Computed values

Task: estimate the r2SCAN+rVV10 result for a C atom (in CH3Al; bonded to 3 H and Al) of the adsorbed product of the step O-H* + O-AlMe2* → (O)2AlMe* + CH4 (earlier: AlMe3 monomer binds at O-H and loses Me as CH4) on hydroxylated hexagonal La2O3(0001) surface at a coverage of 10.0 OH nm⁻² (coverage 0.83 per nm²) (remark: one of several forms of this termination; the surface is metastable, as it has a lower form; the product may have lower forms).
Answer: shortest bond length C-H 1.09 Å, longest bond length C-H 1.10 Å, bond length C-Al 1.96 Å and height above the adsorbate-free surface's top heavy atom 2.5 Å

Task: estimate the r2SCAN+rVV10 result for a C atom (in a molecule with no bond to the surface; bonded to 2 H and 2 C; one of 2 alike) of intact adsorbed Ru(EtCp)2 on hydroxylated monoclinic HfO2(-111) surface (2.3 terminal OH/nm², 2.3 bridging OH/nm²) (coverage 0.76 per nm²).
Answer: shortest bond length C-H 1.09 Å, longest bond length C-H 1.10 Å, shortest bond length C-C 1.50 Å, longest bond length C-C 1.53 Å and height above the adsorbate-free surface's top heavy atom 3.4 Å

Q: What does r2SCAN+rVV10 give for a C atom (in CH3; bonded to 3 H, and to 3 W of the surface) of the adsorbed product of the step InMe3 → InMe2* + Me* on clean W(110) surface (coverage 0.88 per nm²) (remark: the product may have lower forms)?
A: The shortest bond length C-H is 1.11 Å, the longest bond length C-H is 1.12 Å, the shortest bond length C-W (to the surface) is 2.30 Å, the longest bond length C-W (to the surface) is 2.40 Å and the height above the adsorbate-free surface's top heavy atom is 1.7 Å.

Task: estimate the r2SCAN+rVV10 result for a C atom (bonded to 2 H, N and C; one of 2 alike) of intact adsorbed HNEt2 on O-precovered Ru(0001) (0.25 ML, hcp sites, 2×2) (coverage 0.99 per nm²).
Answer: shortest bond length C-H 1.09 Å, longest bond length C-H 1.10 Å, bond length C-N 1.49 Å, bond length C-C 1.51 Å and height above the adsorbate-free surface's top heavy atom 2.0 Å

Task: estimate the r2SCAN+rVV10 result for a C atom (in C6H18HfN3; bonded to 3 H and N; C-N 1.47 Å; one of 5 alike) of reacted HfCp(NMe2)3 (split into C6H18HfN3 (on Si and Ti) and C5H5 (on Ti)) on clean C54 TiSi2(001) surface (coverage 0.64 per nm²) (remark: the thin slab distorts; the surface is metastable, as it has a lower form; other products may be lower).
Answer: shortest bond length C-H 1.09 Å, longest bond length C-H 1.10 Å and height above the adsorbate-free surface's top heavy atom 2.9 Å

Q: What does r2SCAN+rVV10 give for a C atom (in C7H11NZr; bonded to 3 H and N; one of 2 alike) of the adsorbed product of the step O-H* + O-Zr(C5H5)(NMe2)2* → (O)2Zr(C5H5)(NMe2)* + HNMe2 (earlier: ZrCp(NMe2)3 binds at O-H and loses NMe2 as HNMe2) on hydroxylated α-Al2O3(0001) slab carrying 15.3 bridging OH groups per square nanometer of surface (coverage 0.73 per nm²) (remark: the product may have lower forms)?
A: The shortest bond length C-H is 1.09 Å, the longest bond length C-H is 1.10 Å, the bond length C-N is 1.45 Å and the height above the adsorbate-free surface's top heavy atom is 2.9 Å.

Task: estimate the r2SCAN+rVV10 result for a C atom (bonded to 3 H and C; one of 3 alike) of intact adsorbed AlEt3 on AlN(0001), with NH2 on three in four of the top Al atoms and NH3 on the rest (coverage 1.00 per nm²) (remark: the slab has an unscreened polarization field).
Answer: shortest bond length C-H 1.09 Å, longest bond length C-H 1.10 Å, bond length C-C 1.53 Å and height above the adsorbate-free surface's top heavy atom 3.1 Å

Q: What does r2SCAN+rVV10 give for a C atom (bonded to 3 H and N; one of 3 alike) of intact adsorbed NMe3 on pristine (-111) facet of m-ZrO2 (coverage 0.75 per nm²)?
A: The shortest bond length C-H is 1.09 Å, the longest bond length C-H is 1.10 Å, the bond length C-N is 1.47 Å and the height above the adsorbate-free surface's top heavy atom is 1.8 Å.